DFT results

compound; case; method; remark; A_iso(⁶⁹Ga) [MHz]; ⁶⁹Ga hyperfine tensor principal component with the smallest absolute value [MHz]; ⁶⁹Ga hyperfine tensor eigenvalue of second-largest magnitude [MHz]; largest-magnitude principal value of the ⁶⁹Ga hyperfine tensor [MHz]
amorphous Ga-Zn oxide (Ga:Zn = 5:1); "Ga atom (neighbours O at 1.87, 1.88, 1.90, 1.95 and 2.25 Å; nearest metal Ga at 2.89 Å; 2.99 Å from the defect) at an O vacancy with one H 2.9 Å away (charge 0; as H on metal; the missing O was bonded to 3 Ga; the metals nearest to the vacant site are Ga at 1.7 Å, Ga at 1.8 Å, Ga at 2.2 Å, Ga at 3.4 Å and Ga at 3.4 Å)"; HSE06 on r2SCAN geometries; "not checked against measurements; a learned potential made the glass; this method's Ga and In couplings were 30 to 70% too small in two measured radicals; the isotropic part lacks core polarization; this form is never the stable one in HSE06"; 77.4; 73.7; 74.0; 84.5
amorphous In-Ga-Zn-O (In:Ga:Zn = 1:4:1); "Ga atom (neighbours O at 1.87, 1.89, 1.98 and 2.30 Å; nearest metal Ga at 3.13 Å; 1.72 Å from the defect) with the most spin in its sphere at an O vacancy (charge +1; the missing O was bonded to 2 Ga and 1 Zn; nearest metals Ga at 1.7 Å, Ga at 2.5 Å, Zn at 2.6 Å, Ga at 2.9 Å and Ga at 3.5 Å)"; HSE06 on r2SCAN geometries; "not checked against measurements; a learned potential made the glass; it may ionize in a larger cell; this method's Ga and In couplings were 30 to 70% too small in two measured radicals; the isotropic part lacks core polarization; this form is never the stable one in HSE06"; 3511; 3446; 3447; 3638
amorphous Ga-Zn oxide (Ga:Zn = 2:1); "Ga atom (neighbours O at 1.77, 1.80 and 1.83 Å; nearest metal Ga at 3.09 Å; 1.73 Å from the defect) at an O vacancy (charge +1; the missing O was bonded to 2 Ga and 1 Zn; nearest metals Ga at 1.7 Å, Ga at 1.7 Å, Zn at 2.1 Å, Zn at 3.6 Å and Zn at 3.8 Å)"; LAK on r2SCAN geometries; "not checked against measurements; a learned potential made the glass; the isotropic part lacks core polarization; this form is never the stable one in HSE06"; 308; 269; 273; 382
amorphous In-Ga-Zn-O (In:Ga:Zn = 1:2:1); "Ga atom (neighbours O at 1.85, 1.88 and 1.93 Å; nearest metal Ga at 3.09 Å; 1.75 Å from the defect) with the most spin in its sphere at an O vacancy holding one H (charge 0; as H on metal; the missing O was bonded to 1 In, 2 Ga and 1 Zn; nearest metals Ga at 1.8 Å, In at 1.9 Å, Zn at 2.6 Å, Ga at 2.6 Å and In at 3.6 Å)"; DFT-r2SCAN; "not checked against measurements; a learned potential made the glass; this method's Ga and In couplings were 30 to 70% too small in two measured radicals; the isotropic part lacks core polarization; this form is never the stable one in HSE06"; 1695; 1637; 1640; 1809
low-density amorphous structure of InGaZnO4 at 4.75 grams per cubic centimetre; "Ga atom (neighbours O at 1.78, 1.84, 1.86 and 1.97 Å; nearest metal Ga at 2.94 Å; 3.69 Å from the defect) at an O vacancy with one H 3.6 Å away (charge 0; as H on metal; the missing O was bonded to 1 In, 2 Ga and 1 Zn; the metals nearest to the vacant site are Ga at 1.8 Å, Zn at 2.7 Å, Ga at 3.0 Å, Ga at 3.4 Å and Ga at 3.7 Å)"; HSE06 on r2SCAN geometries; "not checked against measurements; a learned potential made the glass; this method's Ga and In couplings were 30 to 70% too small in two measured radicals; the isotropic part lacks core polarization; this form is never the stable one in HSE06"; 45.5; 42.2; 42.4; 51.8